YScCu (110) [I4mm], 14.1 Å film | BLYP | density of states within about 0.2 eV of the Fermi energy: 1.380 states/eV per atom
PtSn4 [P4/nbm], (101) surface, 8.5 Å film | GGA-PBEsol | density of states within about 0.2 eV of the Fermi energy: 0.392 states/eV per atom
Pt2NiGe4 [R-3m], (11-20) surface, 9.8 Å film | r²SCAN | density of states within about 0.2 eV of the Fermi energy: 0.441 states/eV per atom
FeCoPtNi (100) [I4̄m2], 3.7 Å film | HISS (remark: doubtful: the cells may be in different spin or electronic states, so their differences needn't come from the stated change) | density of states within about 0.2 eV of the Fermi energy: 0.192 states/eV per atom | spin polarization ratio near the Fermi energy: 2.08 %
MgZnGa (112̄0) [P6̄m2], 6.5 Å film | HSE | density of states within about 0.2 eV of the Fermi energy: 0.288 states/eV per atom
AgSn4Se5 [I4/m], (100) surface, 9.2 Å film | r²SCAN | density of states within about 0.2 eV of the Fermi energy: 0.302 states/eV per atom
CaAuInGa (110) [Cmc2₁], 12.5 Å film | GGA-PBEsol | density of states within about 0.2 eV of the Fermi energy: 0.404 states/eV per atom
NiAg2Cu4 [I4mm] | HSE | density of states within about 0.2 eV of the Fermi energy: 0.238 states/eV per atom
Mg₃Gd₂Ni₂ [Cmmm] | GGA-PBEsol | density of states within about 0.2 eV of the Fermi energy: 0.663 states/eV per atom | spin polarization ratio near the Fermi energy: 2.07 % | largest local spin magnetic moment μ_spin: 6.997 μB
TaW4Ir5 [P4/mmm], (110) surface, 7.8 Å film | r²SCAN | density of states within about 0.2 eV of the Fermi energy: 0.880 states/eV per atom
Mg₆AuGa (100) [I4/mmm], 9.8 Å film | AM05 | density of states within about 0.2 eV of the Fermi energy: 0.347 states/eV per atom
WAl, thin film exposing the (001) face, about 12 Å thick ({100} on the underlying cubic axes) | HSE | density of states within about 0.2 eV of the Fermi energy: 0.073 states/eV per atom